Computed values

compound; system; method; remark; CQ(¹⁷O) [MHz]; net spin within the atom's Voronoi cell [electrons]
baddeleyite (zirconium dioxide); technetium substituting for zirconium (TcZr), charge -3, spin 1, about C1 symmetry, nucleus: O with 3 Zr at 2.06 to 2.14 Å, 3.06 Å from the atom with the most spin; r2SCAN on HSE06 geometries; "this charge is never the stable one; the ground state is unsure"; 1.08; 0.011